| Compound | System | Functional | Remark | ω_harm [1/cm] |
|---|---|---|---|---|
| Si(100)-p(2×2) (clean, buckled dimers) | gain peak (mostly the antisymmetric N-C stretch of CH3 bonded to N; the lower in wavenumber of 2 such) in the infrared difference spectrum (after less before, reacting groups only, field normal to the surface, 20 cm-1 line width) of the step HfCp(NMe2)3 → Hf(C5H5)(NMe2)2* + NMe2*, 1.2 nm² cell | r²SCAN+rVV10 | the product may have lower forms | 1144 |